According to HSE06, Ta4Nb4Mo in I4/mmm (remark: doubtful: it includes the strain energy of another functional's geometry) has an energy of formation of -0.06 eV/atom.